Calculated properties

ScSe<sub>2</sub>, neutral V<sub>Se</sub> (4-fold site) in a sheet, 36-atom supercell
functional: r2SCAN meta-GGA
E<sub>vac</sub> − E<sub>CBM</sub>: 4.4 eV